A free-standing 2.4 nm thick (0001) film of TaSi2 in P6222 (11 atomic layers) was studied in r2SCAN meta-GGA (remark: this method missed its lab check on elements' work functions), where its work function equals 4.19 eV.